Calculated properties

In the lab, Si (phase not stated) shows a smallest direct gap of 3.4 eV (4 K). B3LYP gives Si (C2/m, monoclinic) a theoretical smallest direct gap of 1.763 eV.
Measurements on unstrained CuGaTe2 (chalcopyrite, I-42d) find a band gap of 1.18 eV. MVS predicts that chalcopyrite CuGaTe$_2$ (under uniaxial strain of -0.75% in the [001] direction) has a theoretical smallest direct gap of 1.678 eV.
HSE06 gives O$_3$SiZn (C2/m, monoclinic) a theoretical smallest direct gap of 4.845 eV.
HSE06 gives C$_3$Lu$_4$ (I$\bar{4}$3d, cubic) (in the unit cell of Sc$_4$C$_3$) a theoretical smallest direct gap of 0.551 eV.
GW (G0W0 from r²SCAN) predicts that GeSiC2 (P-4m2) (at 2 GPa) has a theoretical smallest direct gap of 2.781 eV.
r2SCAN predicts that Na2Al2S3Te (C2) has a theoretical smallest direct gap of 3.768 eV.
HSE06 predicts that CsK2Br3 (Immm) has a theoretical smallest direct gap of 5.505 eV.
HSEsol predicts that AlH$_6$K$_2$Li (Fm$\bar{3}$m, cubic) ((001) plane strained biaxially by +0.8%) has a theoretical smallest direct gap of 3.814 eV.
HSE06 predicts that CdSeSn$_4$Te$_4$ (R3m, rhombohedral) has a theoretical smallest direct gap of 0.412 eV.
MVS predicts that Ga8TeSe7 (P3m1) (+1.5% uniaxial strain along [11-20]) has a theoretical smallest direct gap of 1.959 eV.
r²SCAN0+SOC gives AlInO$_6$Y$_2$ (P2$_1$/c, monoclinic) (in the unit cell of Sc$_2$AlInO$_6$) a theoretical smallest direct gap of 8.239 eV.
HSE06 predicts that Al$_4$As$_4$GaSb (Imm2, orthorhombic) has a theoretical smallest direct gap of 1.818 eV.
HSEsol predicts that BaMg$_2$O$_3$ (Immm, orthorhombic) (-2.25% biaxial strain in (010), no Poisson relaxation) has a theoretical smallest direct gap of 4.996 eV.
HSE06 predicts that Br$_4$Ga$_2$HgPb (C2/m, monoclinic) has a theoretical smallest direct gap of 2.849 eV and a hole mass (harmonic mean over directions) of 0.644 m_e.
HISS+SOC gives HgK$_2$O$_4$Pb (P2/m, monoclinic) a theoretical smallest direct gap of 2.213 eV and a hole mass (harmonic mean over directions) of 1.356 m_e.
AM05 predicts that Ra2SrBr6 (P-62m) (on the lattice of Ba2SrBr6) has a theoretical smallest direct gap of 3.704 eV.
evGW@r²SCAN gives GaBNAs (P-6m2) (-0.5% biaxial strain in the (0001) plane) a theoretical smallest direct gap of 0.592 eV.
PBEsol0 gives Ba4Zn2Bi3P (Cm) a theoretical smallest direct gap of 1.527 eV.
SOGGA predicts that AgC2N3 (Cmcm) has a theoretical smallest direct gap of 3.313 eV.
r²SCANh gives cubic Cl$_3$CsYb ([110] axis strained by +2.4%, remaining dimensions unchanged) a theoretical smallest direct gap of 2.224 eV.
DD-RSH-CAM gives LuO$_4$Ta (P2/c, monoclinic) (under uniaxial strain of +0.8% in the [010] direction) a theoretical smallest direct gap of 7.452 eV.
HSE06 gives Rb3LuBrCl5 (P1) a theoretical smallest direct gap of 5.996 eV.
evGW@r²SCAN predicts that Cd2SnO4 (Pbam) (+2.25% uniaxial strain along [001]) has a theoretical smallest direct gap of 1.988 eV.
HSE06 gives LaLiO$_2$ (R$\bar{3}$m, rhombohedral) a theoretical smallest direct gap of 4.858 eV.